Simulation summary

We ran PET-OMat-S+D3(BJ) (machine-learned potential) on rubidium strontium antimonide (RbSrSb) in P4/nmm (remark: without LO-TO splitting) and found that its highest-frequency Γ mode without LO–TO splitting is 140 cm^-1.
When indium aluminum sulfide (InAlS2) in Ima2 is calculated with PET-MAD-S 1.6 (machine-learned potential) (remark: without LO-TO splitting), the highest-frequency Γ mode without LO–TO splitting is 475 cm^-1.
When LaNiAgSi2 in P4/nmm is calculated with GGA-PBEsol (remark: without LO-TO splitting), the highest-frequency Γ mode without LO–TO splitting is 336 cm^-1.
We ran EAM (force field) on ZrCoCu2 intermetallic in I4/mmm (remark: doubtful: it relaxed to a cell whose proportions differ from the given one's by over 8%; without LO-TO splitting) and found that its highest-frequency Γ mode without LO–TO splitting is 285 cm^-1.
We ran PET-MAD-S 1.6 (machine-learned potential) on radium calcium antimonide (RaCa2Sb2) in P-3m1 (remark: without LO-TO splitting) and found that its highest-frequency Γ mode without LO–TO splitting is 183 cm^-1.
When cesium rubidium platinum carbide (CsRbPtC2) in P3m1 is calculated with MACE-MPA-0 (machine-learned potential) (remark: without LO-TO splitting), the highest-frequency Γ mode without LO–TO splitting is 1766 cm^-1.
When Bi4Sb2Se4Te5 in Cm is calculated with rVV10 (remark: without LO-TO splitting), the highest-frequency Γ mode without LO–TO splitting is 161 cm^-1.
When Mg2LaZn4 in I4/mmm is calculated with GGA-PBEsol (remark: without LO-TO splitting), the highest-frequency Γ mode without LO–TO splitting is 376 cm^-1.